DFT results

Compound  Symmetry  Method  Result
Cl₃GeLi(213̄1)  R3c  r2SCAN+rVV10  surface energy γ 0.24 J/m^2
Li2MgBr4  Cmmm  the RPA on the volume (on r2SCAN's orbitals)  V_0 (RPA) 22.76 A^3/atom
BaFSe  C2/m  diffusion Monte Carlo on cohesion (with LDA's fixed nodes)  atomisation energy per atom calculated with diffusion QMC 4.70 eV atom⁻¹
HgLaRh(112̄1)  P6̄2m  r²SCAN  surface energy γ 0.87 J/m^2